compound; space group; theory; compression modulus [GPa]
Sc2Se2Te; Immm; DFT (LDA); 51